Simulation summary

* gas-phase dissociative electron attachment e⁻ + IrMeF3 → IrMeF2 + F⁻: B2GP-PLYP-D3(BJ)//ωB97X-D3(BJ) (remark: not checked against measurements; a ground state's spin is unsure) 0 K thermochemical limit for the reaction -0.72 eV
* gas-phase dissociative ionization e⁻ + AlMe(AsH3) → AlMe⁺ + AsH3 + 2 e⁻: r2SCAN-D4//ωB97X-D3(BJ) (remark: not checked against measurements) 0 K thermochemical limit for the reaction 7.66 eV
* gas-phase SiH3⁺ formation via e⁻ + SiH3SiH → SiH + SiH3⁺ + 2e⁻: r2SCAN-D4//ωB97X-D3(BJ) (remark: not checked against measurements) 0 K thermochemical limit for the reaction 10.82 eV
* gas-phase dissociative ionization e⁻ + Zr(CH2tBu)Cl3 → ZrCl3 + CH2tBu⁺ (rearranged) + 2 e⁻: PBE0-D3(BJ)//ωB97X-D3(BJ) (remark: not checked against measurements) 0 K thermochemical limit for the reaction 9.26 eV
* gas-phase dissociative ionization e⁻ + SiH3(vinyl) → SiH3 + C2H3⁺ + 2 e⁻: B2GP-PLYP-D3(BJ)//ωB97X-D3(BJ) (remark: not checked against measurements) 0 K thermochemical limit for the reaction 12.63 eV
* gas-phase dissociative electron attachment e⁻ + Rh(MeCp)(C2H4)2 → Rh(C2H4)2 + MeCp⁻: r2SCAN-D4//ωB97X-D3(BJ) (remark: not checked against measurements) 0 K thermochemical limit for the reaction 1.90 eV
* electron-induced heterolytic cleavage IrF3Cl → IrF3⁺ + Cl⁻ in the gas phase: CCSD(T)//ωB97X-D3(BJ) (remark: not checked against measurements; includes a large, rough spin-orbit shift; a ground state's spin is unsure) 0 K thermochemical limit for the reaction 10.13 eV
* electron-induced heterolytic cleavage ZrOCl2 → ZrOCl⁺ + Cl⁻ in the gas phase: CCSD(T)//ωB97X-D3(BJ) (remark: not checked against measurements) 0 K thermochemical limit for the reaction 8.71 eV
* gas-phase ion-pair formation e⁻ + AsH2(NHMe) → AsH2⁻ + NHMe⁺ (rearranged) + e⁻: B2GP-PLYP-D3(BJ)//ωB97X-D3(BJ) (remark: not checked against measurements) 0 K thermochemical limit for the reaction 7.32 eV
* dissociative (e,2e) reaction of gas-phase MoF2 leading to neutral MoF and the F⁺ ion: r2SCAN-D4//ωB97X-D3(BJ) (remark: not checked against measurements) 0 K thermochemical limit for the reaction 22.77 eV
* AsOCl⁻ + Cl dissociation channel of electron attachment to an isolated AsOCl2 molecule: r2SCAN-D4//ωB97X-D3(BJ) (remark: not checked against measurements) 0 K thermochemical limit for the reaction -0.26 eV
* gas-phase NH3⁺ formation via e⁻ + SiF(NH3) → SiF + NH3⁺ + 2e⁻: PBE0-D3(BJ)//ωB97X-D3(BJ) (remark: not checked against measurements) 0 K thermochemical limit for the reaction 10.89 eV